Calculated properties

Calculations on orthorhombic Tl2HgO2 [Pbam, #55] with rev-vdW-DF2 yield a sliding barrier ΔE_slide of 3.26 meV/Å^2 and an energy barrier for interlayer sliding at the more resistant gap if two exist of 3.26 meV/Å^2.